crystal & case & theory & remark & adsorption energy for molecular (undissociated) adsorption, negative if favourable [eV] \\
\hline
Cl-covered α-cristobalite SiO₂(101) (Cl coverage 4.9 nm⁻²) & MoOCl4 adsorbed, surface cell area 1.63 nm² & rev-vdW-DF2//r2SCAN+rVV10 & not checked against measurements & -0.40 \\